Mn2Br3Cl in C2/m by r2SCAN+U+rVV10 => net moment μ_net of the free-standing layer 10 μB per formula unit, monolayer thickness t (top to bottom atomic plane) 3.28 angstrom, interlayer distance in the bulk crystal 6.20 angstrom, shortest interlayer contact distance d_min 3.83 angstrom
Zn2GaF8 in P-1 by r2SCAN+rVV10 (remark: The free layer's work function lies outside the usual range, so it may be wrong) => net moment μ_net of the free-standing layer 1 μB per formula unit, monolayer thickness t (top to bottom atomic plane) 3.24 angstrom, interlayer distance in the bulk crystal 4.35 angstrom, shortest interlayer contact distance d_min 2.80 angstrom
Ag3ZrBr8 in R-3m by r2SCAN+rVV10 => net moment μ_net of the free-standing layer 0.98 μB per formula unit, monolayer thickness t (top to bottom atomic plane) 3.18 angstrom, layer strain upon isolation from the bulk -0.2 %, interlayer distance in the bulk crystal 6.06 angstrom, shortest interlayer contact distance d_min 3.82 angstrom